1. bixbyite In2O3 (Ia-3), As on O's site, charge +3, As relaxed off the site, like an interstitial beside a vacancy: HSE06 interatomic distance from As to its 2nd nearest In among the neighbours of As and of its original site 2.83 Å, spring constant for stretching between arsenic and the 2nd closest indium atom adjacent to it or to its initial position 3.8 eV/Å², arsenic–indium separation (3rd closest In atom neighbouring As or its initial position) 3.45 Å, As–In bond-stretching force constant (3rd closest In atom among the neighbours of As and of its original site) 0.9 eV/Å², interatomic distance between As and the 4th nearest of the indium atoms neighboring it or its starting position 3.78 Å, As–In bond-stretching force constant (4th closest In atom among the neighbours of As and of its original site) 0.6 eV/Å²
2. zinc-blende InP (F-43m), interstitial As, neutral, 1 unpaired electron: r²SCAN (remark: its structure depends on the supercell's size) minimum arsenic–indium separation r_min 2.61 Å, spring constant for stretching between arsenic and the closest indium atom 6.4 eV/Å², arsenic–indium separation for the 2nd through 4th closest neighboring indium atoms 2.64 Å, As–In stretching force constant for the 2nd to 4th nearest In atoms 5.6 eV/Å²